With r²SCAN, we obtain for TiMn4Al (F-43m) (-4.5% biaxial strain in the (111) plane) (remark: doubtful: two programs disagree under PBEsol) a refractive index at 589 nm of 3.615, an extinction coefficient at 589 nm of 4.841 and an extinction coefficient at 193 nm of 2.606.
Calculations on Pd5PbSb (P4/mmm) with DFT-LDA (remark: doubtful) yield a refractive index at 589 nm of 2.484.
With GGA-PBEsol, we obtain for AlB2-type magnesium diboride (remark: doubtful) a refractive index at 589 nm of 1.437.
With WC, we obtain for Zr2AuIn3 (R-3m) (remark: doubtful) a refractive index at 589 nm of 3.478.
With r²SCAN, we obtain for PdPt3Sn8 (Pm-3m) (remark: doubtful) a refractive index at 589 nm of 2.786 and a refractive index at 193 nm of 1.083.
With GGA-PBEsol, we obtain for ScSiIO6 (P312) (remark: doubtful: two programs disagree under PBEsol) a refractive index at 589 nm of 3.857 and an extinction coefficient at 589 nm of 0.572.
With GGA-PBEsol, we obtain for V4Mo3Ru (P4/mmm) (remark: doubtful: two programs disagree under PBEsol) a refractive index at 589 nm of 3.514, an extinction coefficient at 589 nm of 3.773 and an extinction coefficient at 193 nm of 2.583.
With GGA-PBEsol, we obtain for CuPdAgIn (Pmm2) (remark: doubtful) a refractive index at 589 nm of 1.735.
Calculations on ZrTi2W (P4/mmm) with GGA-PBEsol (remark: doubtful: two programs disagree under PBEsol) yield a refractive index at 589 nm of 2.998.
With r²SCAN, we obtain for Ta4FeP (P4/mcc) (remark: doubtful: two programs disagree under PBEsol) a refractive index at 589 nm of 4.356, an extinction coefficient at 589 nm of 2.999 and an extinction coefficient at 193 nm of 2.395.
With r²SCAN, we obtain for SrTl2P2 (P6_3/mmc) (remark: doubtful: two programs disagree under PBEsol) a refractive index at 589 nm of 4.016.
With r²SCAN, we obtain for Mo5V3 (Cmmm) (remark: doubtful: two programs disagree under PBEsol) a refractive index at 589 nm of 3.679, an extinction coefficient at 589 nm of 3.925 and an extinction coefficient at 193 nm of 3.016.
Calculations on PbSn2ZnTe4 (Pmm2) (at 1.5 GPa) with GGA-PBEsol (remark: doubtful) yield a refractive index at 589 nm of 4.133.
With SCAN, we obtain for Sn6S2PoTe3 (C2/m) (+2.25% uniaxial strain along [010]) (remark: doubtful) a refractive index at 589 nm of 3.862.
Calculations on YSc2Au3 (P4/mmm) with GGA-PBEsol (remark: doubtful: two programs disagree under PBEsol) yield a refractive index at 589 nm of 1.355 and a refractive index at 193 nm of 1.413.
Calculations on Zn2N (P4_2/mnm) with r²SCAN (remark: doubtful: two programs disagree under PBEsol) yield a refractive index at 589 nm of 1.872, an extinction coefficient at 589 nm of 0.892 and an extinction coefficient at 193 nm of 1.702.
With r²SCAN, we obtain for NiTi austenite (at 4 GPa) (remark: doubtful: two programs disagree under PBEsol) a refractive index at 589 nm of 2.897.
With GGA-PBEsol, we obtain for RuO2 (ruthenia) (P4_2/mnm) a refractive index at 589 nm of 0.687 and a refractive index at 193 nm of 2.287.
Calculations on NiPt3Si8 (Pm-3m) (+2.4% biaxial strain in the (110) plane) with r²SCAN (remark: doubtful) yield a refractive index at 589 nm of 3.428 and an extinction coefficient at 589 nm of 1.815.
Calculations on Pb3CdSe4 (Amm2) (at 4 GPa) with HSE (remark: doubtful) yield a refractive index at 589 nm of 5.389 and an extinction coefficient at 589 nm of 1.323.
Calculations on V4Fe5Ge (P4/mmm) with GGA-PBEsol (remark: doubtful: two programs disagree under PBEsol) yield a refractive index at 589 nm of 4.693, an extinction coefficient at 589 nm of 4.203, a refractive index at 193 nm of 1.252 and an extinction coefficient at 193 nm of 2.387.
With r²SCAN, we obtain for ScHfIn4 (F-43m) (remark: doubtful: two programs disagree under PBEsol) a refractive index at 589 nm of 4.028.
With r²SCAN, we obtain for TiAu3 (Pmmn) (remark: doubtful: two programs disagree under PBEsol) a refractive index at 589 nm of 3.147, an extinction coefficient at 589 nm of 2.478, a refractive index at 193 nm of 1.121 and an extinction coefficient at 193 nm of 2.040.
Calculations on V3GaC (Cmcm) (at 6 GPa) with GGA-PBEsol yield a refractive index at 589 nm of 3.320 and a refractive index at 193 nm of 1.877.
With r²SCAN, we obtain for Hf2V3Cu (R-3m) (remark: doubtful: two programs disagree under PBEsol) a refractive index at 589 nm of 2.679, an extinction coefficient at 589 nm of 3.829 and an extinction coefficient at 193 nm of 2.308.
Calculations on HgMgSe2 (Pmmn) with rev-vdW-DF2 (remark: doubtful) yield a refractive index at 589 nm of 3.031 and an extinction coefficient at 589 nm of 1.926.
With GGA-PBEsol, we obtain for NbCo2Ag (Pm-3m) (remark: doubtful: two programs disagree under PBEsol) a refractive index at 589 nm of 3.528 and an extinction coefficient at 193 nm of 2.179.
Calculations on BaLuCuCoO5 (P4mm) with r²SCAN yield a refractive index at 589 nm of 1.975, a refractive index at 193 nm of 2.145 and an extinction coefficient at 193 nm of 0.631.
Calculations on V2MoPb (Ama2) with GGA-PBEsol (remark: doubtful: two programs disagree under PBEsol) yield a refractive index at 589 nm of 3.807, an extinction coefficient at 589 nm of 4.059 and an extinction coefficient at 193 nm of 2.473.
With GGA-PBEsol, we obtain for Au6Al (R-3) (at 10 GPa) (remark: doubtful) a refractive index at 589 nm of 0.884.
With GGA-PBEsol, we obtain for Nb3MnFe2 (P4/mmm) (remark: doubtful: two programs disagree under PBEsol) a refractive index at 589 nm of 4.205, an extinction coefficient at 589 nm of 4.112 and an extinction coefficient at 193 nm of 2.523.
Calculations on Ta2TiWCo8 (P-4m2) with GGA-PBEsol yield a refractive index at 589 nm of 2.780 and a refractive index at 193 nm of 1.198.